* A-type La2O3, Y substituting for La, charge +1, spin 1/2, about C1 symmetry, nucleus: O with 1 Y at 2.26 Å and 3 La at 2.38 to 2.52 Å, 2.96 Å from the atom with the most spin: DFT-HSE06 Np↑ − Np↓ in the atom's PAW sphere 0.049 electrons
* O adatom on Nb(100): transition-state theory on RPBE with r²SCAN+rVV10's prefactor (remark: the same calculation in r2SCAN+rVV10 missed its lab check on barriers) site-to-site jump frequency per path along the easiest direction at 25 °C 5.1e+06 s⁻¹, site-to-site jump frequency per path along the easiest direction at 100 °C 8.4e+07 s⁻¹, site-to-site jump frequency per path along the easiest direction at 250 °C 2e+09 s⁻¹, site-to-site jump frequency per path along the easiest direction at 400 °C 1.2e+10 s⁻¹
* 4H-SiC, Ga substituting for Si next to S substituting for C, 4H polytype, charge 0, spin 1/2, on the hexagonal site of C and the hexagonal site of Si, about C1 symmetry, nucleus: Si with 3 C at 1.84 Å and 1 S at 2.17 Å, 3.62 Å from the atom with the most spin: DD-PBE0 on HSE06 geometries (remark: may not be the lowest state of this charge; the cell is far too small for this state; sensitive to the k-mesh; the isotropic part lacks core polarization) ²⁹Si Fermi contact term -9.86 MHz, ²⁹Si anisotropic hyperfine parameter b (with A∥ = a + 2b) -7.92 MHz
* hydroxylated (0001) surface of wurtzite ZnO with 5.6 bridging OH groups per nm², C atom (in C3H10NOSn; bonded to 3 H and N; one of 2 alike) of the adsorbed product of the step O-SnMe(NMe2)2* + H2O → O-SnMe(NMe2)(OH)* + HNMe2 (earlier: SnMe(NMe2)3 binds at O-H and loses NMe2 as HNMe2), coverage 0.92 per nm²: PBEsol ΔSCF on r²SCAN+rVV10 geometries (remark: its lab check passed, but had no case like this; the slab has an unscreened polarization field; the slab's own field lowers the top's lines by roughly 0.2 eV against the substrate's; the product may have lower forms) binding energy Eb of the carbon 1s level with respect to the vacuum level of the surface without adsorbates (calibrated to one measured line) 288.91 eV